| crystal | symmetry | method | formation enthalpy [eV per atom] |
|---|---|---|---|
| orthorhombic lead hafnate | Pbam, no. 55 | DFT (PBEsol) | -2.57 |